Simulation summary

amorphous SiO2 with 4.1 OH per nm², loss peak (mostly the Si-O stretch of O bonded to Hf and Si) in the infrared difference spectrum (after less before, reacting groups only, field normal to the surface, 20 cm-1 line width) of the step (O)2Hf(NEtMe)2* + H2O → (O)2Hf(NEtMe)(OH)* + HNEtMe (earlier: Hf(NEtMe)4 binds at O-H and loses NEtMe as HNEtMe, then the grafted group loses NEtMe as HNEtMe to another O-H), 1.5 nm² cell by r2SCAN+rVV10 (remark: such values missed their lab check in r2SCAN+rVV10; one small patch, and a learned potential made the glass; the product may have lower forms) => harmonic wavenumber 998 cm-1